{"compound": "MoO3", "space_group": "P1, No. 1", "system": "neutral O vacancy (V(O)) (site 9 of 12), 32-atom host supercell", "method": "DFT-HSE06", "theoretical widest band gap in the vicinity of the Fermi level [eV]": 2.119, "theoretical ε(lowest unoccupied) − ε(highest occupied) [eV]": 0.235, "expt.": "undoped MoO3 (α, orthorhombic): band gap 3.0 eV (bulk, approximate value)"}
{"compound": "Br2I2Pt", "space_group": "C2/m, No. 12", "system": "Al-on-Pt substitution (Al(Pt)), 1/5 substitution", "method": "HSE06+D3(BJ)", "theoretical widest band gap in the vicinity of the Fermi level [eV]": 1.180, "theoretical ε(lowest unoccupied) − ε(highest occupied) [eV]": 0.000}
{"compound": "Al2GeMg3O8", "space_group": "Cm, No. 8", "system": "neutral O vacancy (V(O)) (site 6 of 8), 28-atom host supercell", "method": "DFT-HSE06", "theoretical widest band gap in the vicinity of the Fermi level [eV]": 2.625, "theoretical ε(lowest unoccupied) − ε(highest occupied) [eV]": 1.700}
{"compound": "Ba5Ta4O15", "space_group": "P-3m1", "system": "Na substituting for Ba (site 1 of 3), 1 in 5", "method": "DFT-PBEsol", "theoretical widest band gap in the vicinity of the Fermi level [eV]": 3.014, "theoretical ε(lowest unoccupied) − ε(highest occupied) [eV]": 0.000, "expt.": "undoped Ba5Ta4O15 (hexagonal layered perovskite, P-3m1): optical gap 3.97 eV (powder, 298 K, UV-vis diffuse reflectance)"}